Computed values

Compound & Case & Theory & Summed spin population Σρ(Na) [electrons] & Summed spin population Σρ(O) [electrons] & Summed spin population Σρ(Si) [electrons] & Summed spin population Σρ(Sn) [electrons] \\
\hline
low quartz (SiO2) & Na_i–Sn_Si pair, q = 0, S = 1/2, approximately C1 symmetry & r2SCAN on HSE06 geometries & 0.00 & 0.50 & 0.01 & 0.49 \\